DFT results

Crystal, Symmetry, Theory, Single-crystal elastic constant C13 [GPa], Single-crystal elastic constant C33 [GPa], Single-crystal elastic constant C44 [GPa], Polycrystalline Poisson's ratio ν (Hill average), Longitudinal acoustic velocity (polycrystalline average) [km/s], S-wave velocity of the polycrystalline material [km/s]
Ca2Ag, I4/mmm, DFT (PBEsol), 19.65, 41.99, 16.70, 0.280, 3.710, 2.049